Relaxed structures from a DFT study of the reaction CH3* → CH2* + H* (decomposition of an adsorbed fragment; the group's H moves to a surface N atom that is three or more bonds from its site, and its C atom bonds to a surface In atom that is two bonds from its site) at two bonded surface atoms (In-CH3 and N-H) on otherwise clean InN(10-10)

They can include metastable forms and reference structures, such as a clean host or a free molecule. Learned potentials proposed many of the starting structures, and made any amorphous part.

A slab (CH20In48N48), relaxed in r2SCAN+rVV10 with the first 48 atoms held:
117
Lattice="14.1508 0 0 0 11.4112 0 0 0 25" pbc="T T F"
H 0 5.147 6
H 3.538 5.147 6
H 7.075 5.147 6
H 10.613 5.147 6
H 0 10.852 6
H 3.538 10.852 6
H 7.075 10.852 6
H 10.613 10.852 6
H 0 2.487 6.701
H 3.538 2.487 6.701
H 7.075 2.487 6.701
H 10.613 2.487 6.701
H 0 8.193 6.701
H 3.538 8.193 6.701
H 7.075 8.193 6.701
H 10.613 8.193 6.701
In 0 0 7.658
In 3.538 0 7.658
In 7.075 0 7.658
In 10.613 0 7.658
N 0 2.165 7.658
N 3.538 2.165 7.658
N 7.075 2.165 7.658
N 10.613 2.165 7.658
In 0 5.706 7.658
In 3.538 5.706 7.658
In 7.075 5.706 7.658
In 10.613 5.706 7.658
N 0 7.87 7.658
N 3.538 7.87 7.658
N 7.075 7.87 7.658
N 10.613 7.87 7.658
In 1.769 2.853 8.68
In 5.307 2.853 8.68
In 8.844 2.853 8.68
In 12.382 2.853 8.68
N 1.769 5.018 8.68
N 5.307 5.018 8.68
N 8.844 5.018 8.68
N 12.382 5.018 8.68
In 1.769 8.558 8.68
In 5.307 8.558 8.68
In 8.844 8.558 8.68
In 12.382 8.558 8.68
N 1.769 10.723 8.68
N 5.307 10.723 8.68
N 8.844 10.723 8.68
N 12.382 10.723 8.68
N 1.783 2.142 10.709
N 5.307 2.125 10.692
N 8.83 2.142 10.708
N 12.382 2.133 10.706
In 1.768 5.649 10.735
In 8.846 5.649 10.735
In 5.307 5.667 10.721
In 12.382 5.652 10.741
N 1.769 7.83 10.702
N 5.307 7.842 10.704
N 8.844 7.83 10.702
N 12.382 7.833 10.704
In 1.769 11.373 10.734
In 5.307 11.361 10.735
In 8.845 11.373 10.734
In 12.382 11.363 10.737
In 0.007 2.843 11.697
In 3.568 2.832 11.732
In 7.045 2.831 11.732
In 10.606 2.843 11.697
In 0 8.551 11.696
In 3.533 8.559 11.69
In 7.08 8.559 11.691
In 10.612 8.551 11.696
N 0.003 4.999 11.774
N 3.551 4.993 11.755
N 7.062 4.993 11.755
N 10.61 4.999 11.774
N 0.002 10.705 11.765
N 3.535 10.708 11.764
N 7.078 10.708 11.764
N 10.612 10.705 11.765
N 0.001 2.118 13.784
N 10.612 2.118 13.784
N 3.579 2.156 13.791
N 7.034 2.155 13.79
In 3.502 5.646 13.823
In 7.111 5.646 13.823
N 0.006 7.819 13.782
N 3.541 7.803 13.776
N 7.072 7.802 13.776
N 10.607 7.819 13.781
In 3.532 0 13.872
In 7.081 0 13.872
In 0.005 5.663 13.894
In 10.609 5.663 13.893
In -0.001 11.374 13.881
In 10.614 11.373 13.881
In 1.789 2.98 14.542
In 8.825 2.981 14.542
In 12.382 3.001 14.546
In 1.777 8.714 14.537
In 5.306 8.733 14.496
In 8.836 8.713 14.537
In 12.382 8.701 14.542
N 5.306 4.947 14.756
N 1.778 5.009 14.835
N 8.835 5.009 14.835
N 12.382 5.021 14.83
N 1.774 10.732 14.817
N 5.307 10.737 14.789
N 8.839 10.731 14.817
N 12.382 10.721 14.821
In 5.307 2.758 14.987
H 5.307 5.292 15.718
C 5.314 2.131 17.055
H 4.437 1.512 17.245
H 6.199 1.52 17.238
H 5.314 2.984 17.733

A slab (CH20In48N48), relaxed in r2SCAN+rVV10 with the first 48 atoms held:
117
Lattice="14.1508 0 0 0 11.4112 0 0 0 25" pbc="T T F"
H 0 5.147 6
H 3.538 5.147 6
H 7.075 5.147 6
H 10.613 5.147 6
H 0 10.852 6
H 3.538 10.852 6
H 7.075 10.852 6
H 10.613 10.852 6
H 0 2.487 6.701
H 3.538 2.487 6.701
H 7.075 2.487 6.701
H 10.613 2.487 6.701
H 0 8.193 6.701
H 3.538 8.193 6.701
H 7.075 8.193 6.701
H 10.613 8.193 6.701
In 0 0 7.658
In 3.538 0 7.658
In 7.075 0 7.658
In 10.613 0 7.658
N 0 2.165 7.658
N 3.538 2.165 7.658
N 7.075 2.165 7.658
N 10.613 2.165 7.658
In 0 5.706 7.658
In 3.538 5.706 7.658
In 7.075 5.706 7.658
In 10.613 5.706 7.658
N 0 7.87 7.658
N 3.538 7.87 7.658
N 7.075 7.87 7.658
N 10.613 7.87 7.658
In 1.769 2.853 8.68
In 5.307 2.853 8.68
In 8.844 2.853 8.68
In 12.382 2.853 8.68
N 1.769 5.018 8.68
N 5.307 5.018 8.68
N 8.844 5.018 8.68
N 12.382 5.018 8.68
In 1.769 8.558 8.68
In 5.307 8.558 8.68
In 8.844 8.558 8.68
In 12.382 8.558 8.68
N 1.769 10.723 8.68
N 5.307 10.723 8.68
N 8.844 10.723 8.68
N 12.382 10.723 8.68
N 1.783 2.135 10.707
N 5.307 2.131 10.693
N 8.83 2.135 10.707
N 12.382 2.13 10.705
In 1.768 5.66 10.733
In 5.306 5.667 10.719
In 8.845 5.66 10.733
In 12.382 5.655 10.741
N 1.781 7.84 10.707
N 5.307 7.839 10.694
N 8.832 7.84 10.707
N 12.382 7.837 10.708
In 1.768 11.366 10.733
In 5.307 11.372 10.72
In 8.845 11.366 10.732
In 12.382 11.359 10.741
In 0.006 2.842 11.695
In 3.562 2.841 11.723
In 7.051 2.841 11.722
In 10.607 2.842 11.695
In 0.008 8.547 11.7
In 3.559 8.546 11.72
In 7.054 8.546 11.72
In 10.606 8.548 11.7
N 0.005 4.999 11.772
N 3.55 4.998 11.756
N 7.063 4.998 11.756
N 10.608 4.999 11.772
N 0.005 10.704 11.772
N 3.549 10.702 11.759
N 7.064 10.702 11.759
N 10.608 10.704 11.772
N 0.003 2.113 13.782
N 3.57 2.135 13.776
N 7.043 2.135 13.776
N 10.611 2.113 13.782
In 3.499 5.673 13.819
In 7.114 5.672 13.819
N 0.008 7.821 13.789
N 3.57 7.829 13.785
N 7.044 7.829 13.786
N 10.605 7.821 13.789
In 3.491 11.393 13.818
In 7.122 11.394 13.818
In 0.004 5.663 13.892
In 10.609 5.663 13.892
In 0 11.367 13.891
In 10.613 11.367 13.891
In 1.788 2.984 14.534
In 8.826 2.983 14.534
In 12.382 2.997 14.543
In 1.792 8.695 14.546
In 8.822 8.695 14.546
In 12.382 8.697 14.546
N 5.307 4.934 14.742
N 5.307 10.669 14.746
N 1.782 5.009 14.829
N 8.831 5.009 14.829
N 12.382 5.018 14.827
N 1.78 10.721 14.83
N 8.834 10.722 14.83
N 12.382 10.718 14.829
In 5.307 2.772 14.923
In 5.307 8.504 14.904
H 5.307 5.283 15.704
H 5.307 11.053 15.695
C 5.307 1.956 16.901
H 4.398 1.728 17.455
H 6.215 1.729 17.455

A slab (CH20In48N48), relaxed in r2SCAN+rVV10 with the first 48 atoms held:
117
Lattice="14.1508 0 0 0 11.4112 0 0 0 25" pbc="T T F"
H 0 5.147 6
H 3.538 5.147 6
H 7.075 5.147 6
H 10.613 5.147 6
H 0 10.852 6
H 3.538 10.852 6
H 7.075 10.852 6
H 10.613 10.852 6
H 0 2.487 6.701
H 3.538 2.487 6.701
H 7.075 2.487 6.701
H 10.613 2.487 6.701
H 0 8.193 6.701
H 3.538 8.193 6.701
H 7.075 8.193 6.701
H 10.613 8.193 6.701
In 0 0 7.658
In 3.538 0 7.658
In 7.075 0 7.658
In 10.613 0 7.658
N 0 2.165 7.658
N 3.538 2.165 7.658
N 7.075 2.165 7.658
N 10.613 2.165 7.658
In 0 5.706 7.658
In 3.538 5.706 7.658
In 7.075 5.706 7.658
In 10.613 5.706 7.658
N 0 7.87 7.658
N 3.538 7.87 7.658
N 7.075 7.87 7.658
N 10.613 7.87 7.658
In 1.769 2.853 8.68
In 5.307 2.853 8.68
In 8.844 2.853 8.68
In 12.382 2.853 8.68
N 1.769 5.018 8.68
N 5.307 5.018 8.68
N 8.844 5.018 8.68
N 12.382 5.018 8.68
In 1.769 8.558 8.68
In 5.307 8.558 8.68
In 8.844 8.558 8.68
In 12.382 8.558 8.68
N 1.769 10.723 8.68
N 5.307 10.723 8.68
N 8.844 10.723 8.68
N 12.382 10.723 8.68
N 1.779 2.142 10.704
N 5.306 2.127 10.694
N 8.833 2.132 10.702
N 12.384 2.127 10.707
In 1.775 5.663 10.735
In 5.315 5.672 10.717
In 8.839 5.665 10.74
In 12.374 5.661 10.738
N 1.781 7.84 10.707
N 5.312 7.838 10.688
N 8.824 7.845 10.716
N 12.38 7.846 10.716
In 1.768 11.378 10.713
In 5.312 11.367 10.716
In 8.845 11.361 10.733
In 12.375 11.358 10.738
In 0.004 2.85 11.692
In 10.605 2.839 11.697
In 3.563 2.861 11.705
In 7.056 2.859 11.712
In 0.015 8.543 11.7
In 3.568 8.507 11.733
In 10.596 8.551 11.708
N 3.533 10.671 11.738
N 7.06 10.674 11.748
N 0.004 5.004 11.767
N 3.56 5.015 11.775
N 7.057 5.018 11.79
N 10.606 4.997 11.775
In 7.04 8.515 11.765
N 0.019 10.704 11.777
N 10.613 10.71 11.788
N 3.513 2.13 13.739
N 7.085 2.125 13.732
In 3.532 11.402 13.73
N 0.014 2.126 13.797
N 10.616 2.117 13.789
In 3.581 5.677 13.847
N 0.008 7.849 13.803
N 10.597 7.829 13.801
N 3.653 7.859 13.819
In 7.151 11.387 13.785
In 14.09 11.388 13.835
In 7.068 5.675 13.877
In 10.599 5.672 13.891
In 14.143 5.681 13.871
N 6.969 7.852 13.865
In 10.603 11.371 13.911
In 8.824 3.002 14.527
In 12.378 3.011 14.547
In 1.791 3.059 14.512
In 1.832 8.498 14.637
In 8.795 8.671 14.574
In 12.366 8.703 14.561
N 5.309 4.765 14.825
N 8.823 5.026 14.84
N 12.383 5.034 14.825
N 1.798 5.087 14.814
N 1.777 10.642 14.774
N 8.831 10.704 14.843
In 5.313 2.571 14.937
N 12.389 10.729 14.861
N 5.303 10.959 14.878
In 5.298 8.669 15.096
H 1.804 10.958 15.744
H 5.299 5.143 15.775
C 5.308 0.528 15.99
H 4.426 0.442 16.635
H 6.202 0.439 16.614

A slab (CH20In48N48), relaxed in r2SCAN+rVV10 with the first 48 atoms held:
117
Lattice="14.1508 0 0 0 11.4112 0 0 0 25" pbc="T T F"
H 0 5.147 6
H 3.538 5.147 6
H 7.075 5.147 6
H 10.613 5.147 6
H 0 10.852 6
H 3.538 10.852 6
H 7.075 10.852 6
H 10.613 10.852 6
H 0 2.487 6.701
H 3.538 2.487 6.701
H 7.075 2.487 6.701
H 10.613 2.487 6.701
H 0 8.193 6.701
H 3.538 8.193 6.701
H 7.075 8.193 6.701
H 10.613 8.193 6.701
In 0 0 7.658
In 3.538 0 7.658
In 7.075 0 7.658
In 10.613 0 7.658
N 0 2.165 7.658
N 3.538 2.165 7.658
N 7.075 2.165 7.658
N 10.613 2.165 7.658
In 0 5.706 7.658
In 3.538 5.706 7.658
In 7.075 5.706 7.658
In 10.613 5.706 7.658
N 0 7.87 7.658
N 3.538 7.87 7.658
N 7.075 7.87 7.658
N 10.613 7.87 7.658
In 1.769 2.853 8.68
In 5.307 2.853 8.68
In 8.844 2.853 8.68
In 12.382 2.853 8.68
N 1.769 5.018 8.68
N 5.307 5.018 8.68
N 8.844 5.018 8.68
N 12.382 5.018 8.68
In 1.769 8.558 8.68
In 5.307 8.558 8.68
In 8.844 8.558 8.68
In 12.382 8.558 8.68
N 1.769 10.723 8.68
N 5.307 10.723 8.68
N 8.844 10.723 8.68
N 12.382 10.723 8.68
N 1.779 2.141 10.702
N 5.307 2.127 10.692
N 8.832 2.133 10.701
N 12.383 2.124 10.705
In 1.772 5.661 10.737
In 5.307 5.678 10.717
In 8.841 5.665 10.74
In 12.381 5.665 10.74
N 1.781 7.836 10.7
N 5.3 7.844 10.693
N 8.827 7.846 10.719
N 12.393 7.849 10.716
In 1.765 11.377 10.713
In 5.308 11.365 10.715
In 8.848 11.361 10.732
In 12.38 11.354 10.739
In 0.003 2.847 11.691
In 10.607 2.838 11.695
In 3.562 2.864 11.701
In 7.055 2.862 11.707
In 0.034 8.537 11.729
In 10.61 8.55 11.706
N 3.534 10.669 11.728
N 7.06 10.674 11.743
N 0.004 5.001 11.773
N 3.558 5.018 11.778
N 7.055 5.022 11.785
N 10.608 4.997 11.773
In 3.544 8.504 11.755
In 7.037 8.515 11.75
N 0.019 10.701 11.769
N 10.611 10.709 11.785
N 3.519 2.119 13.725
N 7.086 2.13 13.729
In 3.502 11.39 13.721
N 0.006 2.107 13.786
N 10.616 2.114 13.787
N 10.606 7.829 13.799
N 0.049 7.856 13.808
N 3.609 7.867 13.823
In 7.16 11.395 13.773
In 14.102 11.362 13.836
In 0.003 5.696 13.881
In 3.562 5.687 13.854
In 7.062 5.666 13.873
In 10.605 5.672 13.889
N 6.976 7.849 13.858
In 10.612 11.365 13.91
In 1.786 3.036 14.491
In 8.83 3.005 14.52
In 12.386 3.01 14.537
In 8.808 8.673 14.558
In 12.399 8.684 14.557
N 5.301 4.763 14.821
N 8.822 5.03 14.833
N 12.386 5.031 14.819
N 1.796 5.053 14.816
N 1.777 10.645 14.769
N 8.83 10.704 14.837
N 5.301 10.953 14.849
In 5.305 2.563 14.922
In 1.826 8.451 14.902
N 12.388 10.714 14.852
In 5.273 8.689 14.99
H 1.797 11.011 15.723
H 5.292 5.13 15.776
C 5.302 0.508 15.972
H 4.419 0.419 16.613
H 6.195 0.419 16.598
